Computed values

At the r2SCAN+rVV10 level, CsInTe (space group Pnma) shows a net magnetization of 0.00 μB per atom.

At the DFT (PBEsol) level, Ti3N2 (space group R-3c) shows a net magnetization of 0.00 μB per atom.